{"compound": "Ti₈PtCu₃", "space_group": "No. 123", "method": "r²SCAN", "average Pt Bader charge [e]": -1.49, "average Cu Bader charge [e]": -1.20}
{"compound": "Ti7O13", "space_group": "P-1", "method": "r²SCAN+U", "average Ti Bader charge [e]": 2.31, "average O Bader charge [e]": -1.24}
{"compound": "Cs₂TlZn₂F₇", "space_group": "No. 139", "method": "r²SCAN", "average Cs Bader charge [e]": 0.90, "average Tl Bader charge [e]": 0.89, "average Zn Bader charge [e]": 1.51, "average F Bader charge [e]": -0.82}
{"compound": "C₉H₁₀F₆O₅", "space_group": "No. 4", "method": "r²SCAN+rVV10", "average C Bader charge [e]": 0.90, "average H Bader charge [e]": 0.18, "average O Bader charge [e]": -1.17, "average F Bader charge [e]": -0.67}
{"compound": "MnCoIrSn", "space_group": "F-43m", "method": "r²SCAN", "average Mn Bader charge [e]": 0.79, "average Co Bader charge [e]": -0.03, "average Ir Bader charge [e]": -1.42, "average Sn Bader charge [e]": 0.65}
{"compound": "C₁₂H₁₅N₃S₂", "space_group": "No. 9", "method": "r²SCAN+rVV10", "average C Bader charge [e]": 0.25, "average H Bader charge [e]": 0.02, "average N Bader charge [e]": -1.30, "average S Bader charge [e]": 0.33}
{"compound": "Na₄LiCe₃S₈", "space_group": "No. 166", "method": "r²SCAN", "average Na Bader charge [e]": 0.87, "average Li Bader charge [e]": 0.92, "average Ce Bader charge [e]": 1.96, "average S Bader charge [e]": -1.28}
{"compound": "EuGe2VO7", "space_group": "C2", "method": "r²SCAN+U", "average Eu Bader charge [e]": 2.02, "average Ge Bader charge [e]": 2.48, "average V Bader charge [e]": 2.12, "average O Bader charge [e]": -1.30}
{"compound": "La2Rh4CuP3", "space_group": "P-4m2", "method": "r²SCAN", "average La Bader charge [e]": 1.60, "average Rh Bader charge [e]": -0.44, "average Cu Bader charge [e]": 0.05, "average P Bader charge [e]": -0.50}
{"compound": "Sc4NiRh2Ga", "space_group": "R-3m", "method": "r²SCAN", "average Sc Bader charge [e]": 1.53, "average Ni Bader charge [e]": -1.26, "average Rh Bader charge [e]": -1.90, "average Ga Bader charge [e]": -1.09}
{"compound": "PtCOI₂", "space_group": "No. 15", "method": "r²SCAN+rVV10", "average Pt Bader charge [e]": 0.21, "average C Bader charge [e]": 1.15, "average O Bader charge [e]": -1.16, "average I Bader charge [e]": -0.10}
{"compound": "C₈H₆Br₂N₂S", "space_group": "No. 29", "method": "r²SCAN+rVV10", "average C Bader charge [e]": 0.22, "average H Bader charge [e]": 0.11, "average N Bader charge [e]": -1.27, "average S Bader charge [e]": 0.41, "average Br Bader charge [e]": -0.14}
{"compound": "SrPt₂In₄", "space_group": "No. 62", "method": "r²SCAN", "average Sr Bader charge [e]": 1.34, "average Pt Bader charge [e]": -1.42, "average In Bader charge [e]": 0.37}
{"compound": "VPd₂Pt₆", "space_group": "No. 12", "method": "r²SCAN", "average V Bader charge [e]": 1.31, "average Pd Bader charge [e]": -0.08, "average Pt Bader charge [e]": -0.19}
{"compound": "La₂MgGe₆", "space_group": "No. 12", "method": "r²SCAN", "average La Bader charge [e]": 1.48, "average Mg Bader charge [e]": 1.57, "average Ge Bader charge [e]": -0.76}
{"compound": "Ca5In3", "space_group": "P-62m", "method": "r²SCAN", "average Ca Bader charge [e]": 1.23, "average In Bader charge [e]": -2.06}
{"compound": "CaAgSi₂", "space_group": "No. 63", "method": "r²SCAN", "average Ca Bader charge [e]": 1.40, "average Ag Bader charge [e]": -0.36, "average Si Bader charge [e]": -0.52}
{"compound": "WMoTe₂Se₂", "space_group": "No. 187", "method": "r²SCAN+rVV10", "average W Bader charge [e]": 1.20, "average Mo Bader charge [e]": 0.63, "average Te Bader charge [e]": -0.30, "average Se Bader charge [e]": -0.61}
{"compound": "PbZnInCl5", "space_group": "C2/c", "method": "r²SCAN+rVV10", "average Pb Bader charge [e]": 1.35, "average Zn Bader charge [e]": 1.19, "average In Bader charge [e]": 0.83, "average Cl Bader charge [e]": -0.67}
{"compound": "Sc₄Ta₂In₃C₃", "space_group": "No. 15", "method": "r²SCAN", "average Sc Bader charge [e]": 1.59, "average Ta Bader charge [e]": 1.32, "average In Bader charge [e]": -0.88, "average C Bader charge [e]": -2.12}
{"compound": "La₂PdCuZn₄", "space_group": "No. 38", "method": "r²SCAN", "average La Bader charge [e]": 1.37, "average Pd Bader charge [e]": -1.04, "average Cu Bader charge [e]": -0.64, "average Zn Bader charge [e]": -0.27}
{"compound": "Nb₂O₅", "space_group": "No. 11", "method": "r²SCAN+rVV10", "average Nb Bader charge [e]": 2.83, "average O Bader charge [e]": -1.13}
{"compound": "NbRuGa", "space_group": "No. 194", "method": "r²SCAN", "average Nb Bader charge [e]": 0.99, "average Ru Bader charge [e]": -0.92, "average Ga Bader charge [e]": -0.07}
{"compound": "C₇H₁₃FeNO₉", "space_group": "No. 2", "method": "r²SCAN+U+rVV10", "average N Bader charge [e]": -1.34, "average H Bader charge [e]": 0.51, "average Fe Bader charge [e]": 1.54, "average C Bader charge [e]": 0.65, "average O Bader charge [e]": -1.26}